Computed values

formula & system & functional & remark & result \\
\hline
the reaction CuCl* + BH2* → Cu* + BH2Cl* on Cu(111) & - & rev-vdW-DF2 & this method missed its lab check; the saddle is only one stage's, and another may be higher; DFT didn't follow the whole path & barrier height from the separately adsorbed reactants 0.11 eV \\
polar o-HfO₂ with 6.25% of the cations replaced by Ce & film constrained in plane to the (111) net of the polar phase, biaxially strained by +1%, own lowest-energy orientation, alloy modeled by one Hf₃₀Ce₂O₆₄ SQS & DFT-LDA & not checked against measurements & pseudocubic short-axis length 5.030 angstrom; intermediate pseudocubic lattice parameter 5.046 angstrom; pseudocubic long-axis length 5.220 angstrom \\
CH3O adsorbed on Si-terminated ZrSi2(021) (axes c < a < b) & - & optB88-vdW//rev-vdW-DF2 & the same calculation in rev-vdW-DF2 missed its lab check & formation energy (gas-phase references: CH₄, H₂O, H₂) -0.59 eV \\
clean (111) surface of aluminum & surface Al atom (bonded to 7 Al, and to O of the adsorbate; 0.3 Å above the adsorbate-free surface's top heavy atom) beside intact adsorbed acetylacetone (enol), surface concentration Γ = 0.91 nm⁻² & r2SCAN on r2SCAN+rVV10 geometries & - & Bader atomic charge q(Al) in the electronic ground state 0.55 e; Bader charge on core-ionised Al, counting the hole's positive charge -0.65 e \\